Simulation summary

We ran DFT-r2SCAN on a B–B defect pair (B_Si–B_Si) in 3C-SiC in F-43m, cubic (in its lowest form at each charge) (remark: not checked against measurements) and found that its relaxation volume (charge -1, Fermi level at the valence band top) is -10.3 Å³, its relaxation volume (charge -1, Fermi level at the conduction band bottom) is -9.8 Å³, its slope of the formation energy with tensile biaxial strain in the (001) plane (charge -1, Fermi level at the valence band top, minimum over orientations) is 181 meV/%, its slope of the formation energy with tensile biaxial strain in the (001) plane (charge -1, Fermi level at the valence band top, maximum over orientations) is 204 meV/%, its slope of the formation energy with tensile strain under uniaxial stress along [110] (charge -1, Fermi level at the valence band top, minimum over orientations) is 69 meV/% and its slope of the formation energy with tensile strain under uniaxial stress along [110] (charge -1, Fermi level at the valence band top, maximum over orientations) is 134 meV/%.
When Pt on the Al site in Al₃Pt₂ in P-3m1, trigonal (the 2d Al site) is calculated with DFT-r2SCAN, the relaxation volume (180-site supercell) is 3.0 Å³, the distance from the defect atom to the nearest Al atom is 2.67 Å, the displacement of the Pt defect atom from the center of its site is 0.07 Å and the Bader charge of the Pt defect atom is -1.11 e.
When substitutional Si on the B site in c-BAs (in its lowest form at each charge) is calculated with DFT-HSE06 (remark: not checked against measurements), the relaxation volume (charge +1, Fermi level at the valence band top) is 14.0 Å³, the relaxation volume (charge +1, Fermi level at the conduction band bottom) is 12.9 Å³, the slope of the formation energy with tensile biaxial strain in the (001) plane (charge +1, Fermi level at the valence band top) is -193 meV/% and the slope of the formation energy with tensile strain under uniaxial stress along [110] (charge +1, Fermi level at the valence band top) is -95 meV/%.
We ran DFT-PBEsol on interstitial S in HfO2 in Pca21 (in the lowest form on its migration path) (remark: a rival form or path lies close; not checked against measurements) and found that its relaxation volume (charge +2, Fermi level at the valence band top) is 13.2 Å³ and its relaxation volume (charge +2, Fermi level at the conduction band bottom) is 16.8 Å³.
We ran DFT-r2SCAN on substitutional Fe on the In site in bixbyite In₂O₃ (in its lowest form at each charge) (remark: not checked against measurements) and found that its relaxation volume (charge +2, Fermi level at the valence band top) is -9.2 Å³ and its relaxation volume (charge +2, Fermi level at the conduction band bottom) is 1.6 Å³.
We ran DFT-r2SCAN on substitutional Si on the Ga site in ZnGaInO₄ in P2/m, monoclinic (with its cations ordered, in its lowest form at each charge) (remark: not checked against measurements) and found that its relaxation volume (charge +1, Fermi level at the valence band top) is -0.7 Å³, its relaxation volume (charge +1, Fermi level at the conduction band bottom) is 2.4 Å³, its slope of the formation energy with tensile biaxial strain in the (001) plane (charge +1, Fermi level at the valence band top) is 166 meV/% and its slope of the formation energy with tensile strain under uniaxial stress along [100] (charge +1, Fermi level at the valence band top) is 31 meV/%.
We ran DFT-HSE06 on substitutional Cl on the P site in GaP (in its lowest form at each charge) (remark: not checked against measurements) and found that its relaxation volume (charge +2, Fermi level at the valence band top) is 13.1 Å³, its relaxation volume (charge +2, Fermi level at the conduction band bottom) is 6.7 Å³, its slope of the formation energy with tensile biaxial strain in the (001) plane (charge +2, Fermi level at the valence band top) is -82 meV/% and its slope of the formation energy with tensile strain under uniaxial stress along [110] (charge +2, Fermi level at the valence band top) is -40 meV/%.
We ran DFT-HSE06 on substitutional Fe on the Al site in AlN (in its lowest form at each charge) (remark: not checked against measurements) and found that its relaxation volume (charge -1, Fermi level at the valence band top) is 5.1 Å³, its relaxation volume (charge -1, Fermi level at the conduction band bottom) is -1.8 Å³, its slope of the formation energy with tensile biaxial strain in the (001) plane (charge -1, Fermi level at the valence band top) is -209 meV/% and its slope of the formation energy with tensile strain under uniaxial stress along [100] (charge -1, Fermi level at the valence band top) is -74 meV/%.
We ran DFT-PBEsol on substitutional Zn on the Co site in fluorite-type CoSi₂ (remark: not checked against measurements) and found that its relaxation volume is 7.0 Å³, its slope of the formation energy with tensile biaxial strain in the (001) plane is -66 meV/% and its slope of the formation energy with tensile strain under uniaxial stress along [100] is -21 meV/%.
We ran DFT-r2SCAN on Ge on Si's site next to interstitial H in β-Si3N4 in P63/m (in its lowest form at each charge) (remark: not checked against measurements) and found that its relaxation volume (charge -1, Fermi level at the valence band top) is 6.0 Å³, its relaxation volume (charge -1, Fermi level at the conduction band bottom) is 3.7 Å³, its slope of the formation energy with tensile biaxial strain in the (001) plane (charge -1, Fermi level at the valence band top) is -244 meV/%, its slope of the formation energy with tensile strain under uniaxial stress along [100] (charge -1, Fermi level at the valence band top, minimum over orientations) is -159 meV/% and its slope of the formation energy with tensile strain under uniaxial stress along [100] (charge -1, Fermi level at the valence band top, maximum over orientations) is 8 meV/%.
We ran DFT-r2SCAN on Hf on Mo's site in MoSi2 in I4/mmm and found that its relaxation volume (225-site supercell) is 7.1 Å³, its distance from the defect atom to the nearest Si atom is 2.63 Å and its Bader charge of the Hf defect atom is 1.19 e.
We ran r2SCAN (VASP) on Y on Ga's site at the coherent twin boundary on (111) in GaAs in F-43m (a rotation twin, charge 0) and found that its relaxation volume (far from the fault) is 21.2 Å³.
We ran DFT-PBEsol on the Nb–vacancy pair (Nb_Co–V_Co) in hcp Co in P6₃/mmc, hexagonal (in the lowest form on its migration path) (remark: a rival form or path lies close; the same calculation in RPBE missed its lab check) and found that its relaxation volume is 1.1 Å³.
We ran DFT-HSE06 on substitutional Sb on the Ga site in GaN (in its lowest form at each charge) (remark: not checked against measurements) and found that its relaxation volume (charge +2, Fermi level at the valence band top) is 7.5 Å³, its relaxation volume (charge +2, Fermi level at the conduction band bottom) is 19.7 Å³, its slope of the formation energy with tensile biaxial strain in the (001) plane (charge +2, Fermi level at the valence band top) is -198 meV/% and its slope of the formation energy with tensile strain under uniaxial stress along [100] (charge +2, Fermi level at the valence band top) is -67 meV/%.
We ran DFT-HSE06 on substitutional N on the O site in ZnO (in its lowest form at each charge) (remark: not checked against measurements) and found that its relaxation volume (charge -1, Fermi level at the valence band top) is 0.8 Å³, its relaxation volume (charge -1, Fermi level at the conduction band bottom) is -1.8 Å³, its slope of the formation energy with tensile biaxial strain in the (001) plane (charge -1, Fermi level at the valence band top) is 5 meV/% and its slope of the formation energy with tensile strain under uniaxial stress along [100] (charge -1, Fermi level at the valence band top) is 1 meV/%.
When a Mg–H defect pair (Mg_Al–Hᵢ) in alpha-Al₂O₃ in R-3c, rhombohedral (in its lowest form at each charge) is calculated with DFT-r2SCAN (remark: not checked against measurements), the relaxation volume (charge 0) is 6.3 Å³, the slope of the formation energy with tensile biaxial strain in the (001) plane (charge 0) is -161 meV/%, the slope of the formation energy with tensile strain under uniaxial stress along [100] (charge 0, minimum over orientations) is -90 meV/% and the slope of the formation energy with tensile strain under uniaxial stress along [100] (charge 0, maximum over orientations) is -36 meV/%.
When interstitial Os in Si (in its lowest form at each charge) is calculated with DFT-r2SCAN, the relaxation volume (charge -1, Fermi level at the valence band top) is -1.7 Å³, the relaxation volume (charge -1, Fermi level at the conduction band bottom) is 1.1 Å³, the slope of the formation energy with tensile biaxial strain in the (001) plane (charge -1, Fermi level at the valence band top, minimum over orientations) is 13 meV/%, the slope of the formation energy with tensile biaxial strain in the (001) plane (charge -1, Fermi level at the valence band top, maximum over orientations) is 13 meV/%, the slope of the formation energy with tensile strain under uniaxial stress along [110] (charge -1, Fermi level at the valence band top, minimum over orientations) is 6 meV/% and the slope of the formation energy with tensile strain under uniaxial stress along [110] (charge -1, Fermi level at the valence band top, maximum over orientations) is 6 meV/%.
We ran DFT-r2SCAN on substitutional Al on the Hf site in ZrHfO₄ in Pc, monoclinic (an ordered alloy, in its lowest form at each charge) (remark: not checked against measurements) and found that its relaxation volume (charge -1, Fermi level at the valence band top) is -2.1 Å³, its relaxation volume (charge -1, Fermi level at the conduction band bottom) is -4.2 Å³, its slope of the formation energy with tensile biaxial strain in the (001) plane (charge -1, Fermi level at the valence band top) is 43 meV/% and its slope of the formation energy with tensile strain under uniaxial stress along [100] (charge -1, Fermi level at the valence band top) is 1 meV/%.
We ran RPBE on Nb on Al's site in B2 NiAl in Pm-3m (remark: not checked against measurements) and found that its relaxation volume is 6.9 Å³, its slope of the formation energy with tensile biaxial strain in the (001) plane is -44 meV/% and its slope of the formation energy with tensile strain under uniaxial stress along [100] is -13 meV/%.
We ran DFT-r2SCAN on interstitial O in Ta₂N in P-31m, trigonal (most stable site, O next to 6 Ta and 2 N) (remark: rough, from a coarse k-mesh) and found that its relaxation volume is 3.4 Å³.
When a H–O defect pair (Hᵢ–Oᵢ) in alpha-quartz SiO₂ (in its lowest form at each charge) is calculated with DFT-HSE06 (remark: not checked against measurements), the relaxation volume (charge +1, Fermi level at the valence band top) is 10.1 Å³, the relaxation volume (charge +1, Fermi level at the conduction band bottom) is 26.9 Å³, the slope of the formation energy with tensile biaxial strain in the (001) plane (charge +1, Fermi level at the valence band top) is -37 meV/%, the slope of the formation energy with tensile strain under uniaxial stress along [100] (charge +1, Fermi level at the valence band top, minimum over orientations) is -24 meV/% and the slope of the formation energy with tensile strain under uniaxial stress along [100] (charge +1, Fermi level at the valence band top, maximum over orientations) is -6 meV/%.
We ran DFT-r2SCAN on substitutional W on the Cu site in AlCu in C2/m, monoclinic (the 4i Cu site whose nearest neighbor is Al at 2.49 Å, cell with β = 125°) and found that its relaxation volume (240-site supercell) is 10.0 Å³, its distance from the defect atom to the nearest Al atom is 2.56 Å and its Bader charge of the W defect atom is -3.26 e.
When Cr on Mg's site in MgO in Fm-3m (in its lowest form at each charge) is calculated with DFT-r2SCAN (remark: not checked against measurements), the relaxation volume (charge 0) is 2.9 Å³.
We ran DFT-HSE06 on a hafnium–oxygen divacancy (V_Hf–V_O) in hafnon (HfSiO₄) (in its lowest form at each charge) (remark: not checked against measurements) and found that its relaxation volume (charge 0) is 6.2 Å³, its slope of the formation energy with tensile biaxial strain in the (001) plane (charge 0) is -50 meV/%, its slope of the formation energy with tensile strain under uniaxial stress along [100] (charge 0, minimum over orientations) is -134 meV/% and its slope of the formation energy with tensile strain under uniaxial stress along [100] (charge 0, maximum over orientations) is 86 meV/%.